Computed values

Formula & System & Method & Remark & Result \\
\hline
hydroxylated α-Al₂O₃ (0001) facet with bridge-bonded OH at a surface concentration of 15.3/nm² & C atom (bonded to 3 C; 3.8 Å above the adsorbate-free surface's top heavy atom) of intact adsorbed Mg(EtCp)2, coverage 0.73 per nm² & r²SCAN+rVV10 & partly dissociated, with a bond stretched by over 18% & shortest C–C bond length 1.40 Å; longest C–C bond 1.50 Å \\
pristine molybdenum (110) substrate & C atom (bonded to 3 C and Hf; one of 2 alike) of intact adsorbed Hf(MeCp)2Me(OMe), coverage 0.65 per nm² & r²SCAN+rVV10 & partly dissociated, with a bond stretched by over 18%; at best metastable, as a reacted form is lower & shortest C–C bond length 1.41 Å; longest C–C bond 1.48 Å; r(C-Hf) 2.61 Å; perpendicular height above the outermost heavy atom of the adsorbate-free substrate 3.6 Å \\